compound & system & theory & remark & result \\
\hline
Cu2O(100) with 5.6×10¹⁴ cm⁻² bridging OH (copper native oxide model) & reaction Ru(EtCp)2 → C14H17Ru* + H* (by C-H scission; Ru(EtCp)2 = bis(ethylcyclopentadienyl)ruthenium) at a full inhibitor layer of acetic acid (bound by AcOH + OH* → C2H3O2* + H2O; 5.6 per nm²), lateral cell area 1.43 nm², under 10 Pa of gas & transition-state theory on HSE06-D3(BJ)//r2SCAN+rVV10 & not checked against measurements; a higher saddle may lie on the way; its electronic state is in doubt; other bonds change too; with estimated vibrations & base-10 logarithm of the reverse rate coefficient in s⁻¹ at 250 °C 8.5 \\
clean copper (111) surface & reaction HfCp(NMe2)3 → C11H22HfN3* + H* (by C-H scission; HfCp(NMe2)3 = (cyclopentadienyl)tris(dimethylamido)hafnium) at a full inhibitor layer of butylamine (bound by BuNH2 → C4H10N* + ½ H2; 6.1 per nm²), less one molecule per cell,, lateral cell area 1.48 nm², under 10 Pa of gas & transition-state theory on rev-vdW-DF2//r2SCAN+rVV10 & not checked against measurements; a higher saddle may lie on the way; a product has no bond to the surface, and might desorb; a surface atom is drawn up, over an unknown barrier; an unconfirmed saddle; with estimated vibrations & base-10 logarithm of the reverse rate coefficient in s⁻¹ at 250 °C 8.8 \\
Si(100)-2×1:H, with a single H on every dimer atom & reaction Si-H* + Mo(PhEt)2 → Si-Mo(PhEt)(PhEt·H)* (Mo(PhEt)2 = bis(ethylbenzene)molybdenum), lateral cell area 1.18 nm², under 10 Pa of gas & transition-state theory on HSE06-D3(BJ)//r2SCAN+rVV10 & r2SCAN+rVV10 missed its lab check on sticking probabilities; a lower path may exist; crowded by its periodic images; the saddle may be that of another motion & base-10 logarithm of the reverse rate coefficient in s⁻¹ at 250 °C 6.7 \\
a-Al2O3 slab with 7.2 surface OH per nm² & reaction OH* + benzotriazole → C6H4N3* + H2O, lateral cell area 1.11 nm², under 10 Pa of gas & transition-state theory on ωB97M-V//r2SCAN+rVV10 & r2SCAN+rVV10 missed its lab check on sticking probabilities; a higher saddle may lie on the way; one patch of a glass that a learned potential made; other bonds change too; the slab has a lower form & base-10 logarithm of the reverse rate coefficient in s⁻¹ at 250 °C 12.2; lg of the reactive collision probability at the surface at 250 °C 0.0 \\